Compound & Space group & System & Theory & Remark & Result \\
\hline
intermetallic ScZr$_{2}$Rh$_{4}$Zn & R-3m, No. 166 & - & PBEsol & - & electronic density of states near the Fermi level (within about 0.2 eV) 0.627 states/eV per atom \\
intermetallic MgPdAuZn (110) surface & F-43m, No. 216 & 8.8 Å film & r2SCAN+SOC & - & electronic density of states near the Fermi level (within about 0.2 eV) 0.348 states/eV per atom \\
CGeSi$_{8}$ & R3m, No. 160 & - & PBEsol & - & electronic density of states near the Fermi level (within about 0.2 eV) 0.091 states/eV per atom \\
AuCu2Sn4 & - & (0001) film, about 9 Å thick (on the ordered crystal's own axes) & LDA+SOC & - & electronic density of states near the Fermi level (within about 0.2 eV) 0.516 states/eV per atom \\
intermetallic AgZn$_{2}$Ga & P4/mmm, No. 123 & - & PBEsol & - & electronic density of states near the Fermi level (within about 0.2 eV) 0.268 states/eV per atom; second-order elastic constant C$_{11}$ 86.86 GPa; second-order elastic constant C$_{12}$ 96.60 GPa; second-order elastic constant C$_{13}$ 80.20 GPa; second-order elastic constant C$_{33}$ 159.2 GPa; second-order elastic constant C$_{44}$ 55.38 GPa \\
intermetallic MnNiSn (11-20) surface & P6$_{3}$/mmc, No. 194 & 8.6 Å film & r2SCAN+rVV10 & - & electronic density of states near the Fermi level (within about 0.2 eV) 0.505 states/eV per atom; spin polarization near the Fermi level -25.06 %; largest single-site spin moment (m$_{max}$) 4.127 μ_B \\
sodium ruthenium lead oxide NaRuPb$_{2}$O$_{6}$ & P2$_{1}$/c, No. 14 & (001) surface, 16.1 Å film & r2SCAN & - & electronic density of states near the Fermi level (within about 0.2 eV) 0.146 states/eV per atom; spin polarization near the Fermi level -14.90 %; largest single-site spin moment (m$_{max}$) 1.212 μ_B \\
intermetallic Hf$_{2}$TiNi$_{2}$ (001) surface & Immm, No. 71 & 12.6 Å film & LDA & - & electronic density of states near the Fermi level (within about 0.2 eV) 1.315 states/eV per atom \\
intermetallic Ta$_{3}$Ag$_{2}$ (110) surface & I4/mmm, No. 139 & 9.5 Å film & r2SCAN+SOC & - & electronic density of states near the Fermi level (within about 0.2 eV) 0.611 states/eV per atom \\
C$_{2}$GaGeV$_{4}$ (11-20) surface & P-6m2, No. 187 & 4.4 Å film & r2SCAN & - & electronic density of states near the Fermi level (within about 0.2 eV) 0.362 states/eV per atom \\
intermetallic MgTaPt$_{2}$ (110) surface & P4/mmm, No. 123 & 10.1 Å film & PBEsol & doubtful & electronic density of states near the Fermi level (within about 0.2 eV) 0.613 states/eV per atom \\
intermetallic TiPd$_{4}$ (001) surface & I4/m, No. 87 & 7.7 Å film & LDA & - & electronic density of states near the Fermi level (within about 0.2 eV) 0.769 states/eV per atom \\